hexagonal Al1 Ca1 Sb1 Te1 (P6<sub>3</sub>mc, no. 186), (10-10) slab | r2SCAN+rVV10 (remark: may be polar) | surface energy: 0.85 J/m²
hexagonal Ag48 In15 P1 (P-6m2, no. 187), (0001) slab, slab: large | BEEF-vdW, on RPBE's structures | adsorption energy of H by BEEF-vdW: 0.00 eV | adsorption energy of Cl by BEEF-vdW: -0.82 eV | adsorption energy of H less that of Cl by BEEF-vdW: 0.82 eV